DFT results

crystal & symmetry & case & method & result \\
\hline
hexagonal cadmium(II) oxide & P6_3/m & (10-10) facet, 19.7 Å film & DFT-PBEsol & electron affinity χ 4.73 eV \\
triclinic La6P3As2Bi & P-1 & neutral As-site vacancy (VAs), 36-atom cell, from the pure elements & DFT-PBEsol & E_f 2.75 eV \\